Computed values

r2SCAN with half a core hole predicts that an O atom (of a hydroxyl; neighbours In at 2.12 Å (which has 6 O), In at 2.14 Å (6 O); H at 0.980 Å; 0.98 Å from the defect) at interstitial H (charge +1; as a hydroxyl; nearest metals Ga at 2.5 Å, Ga at 2.5 Å, In at 2.7 Å, In at 2.7 Å and In at 3.0 Å) in InGaZnO4 quenched into the amorphous state at 3 K ps⁻¹ (1 eV broadening, energy scale calibrated to ZnO's measured peak) (remark: not checked against measurements; a learned potential made the glass) has an O K-edge absorption intensity at the top of peak 1 of 2 (as a cross section) of 0.81 Mb and an O K-edge XAS peak cross-section (peak 2 of 2) of 1.26 Mb.